DFT results

Within rev-vdW-DF2//r²SCAN+rVV10, the reaction RuO4 → RuO3* + O* on clean (10-10) surface of ruthenium (lateral cell area: 0.92 nm²) (remark: r2SCAN+rVV10 missed its lab check on barriers; a bond of the adsorbed molecule is much longer than in the gas; a higher saddle may lie on the way; its electronic state is in doubt; other bonds change too; r2SCAN+rVV10's magnetism here may be an artefact) is found to have a reaction barrier from the adsorbed state of 0.55 eV.
Within optB88-vdW//r²SCAN+rVV10, the reaction Ru(EtCp)2 → C14H17Ru* + H* (by C-H scission; Ru(EtCp)2 = bis(ethylcyclopentadienyl)ruthenium) at a full inhibitor layer of butyl(dimethylamino)dimethylsilane (bound by SiMe2(nBu)(NMe2) → SiC8H20N* + ½ H2; 1.3 per nm²) on clean (111) surface of copper (lateral cell area: 1.48 nm²) (remark: not checked against measurements) is found to have a ΔE_rxn (separated reactants → adsorbed products) of -0.20 eV.